First-principles data

According to r²SCAN, the (10-11) facet of Hf2Al4C5 (#166) (half a layer of Hf termination above C and, on the other side, half a layer of Hf termination above Hf) has a mean surface energy of 2.98 J/m² and a mean tensile surface stress averaged over directions of -0.8 N/m.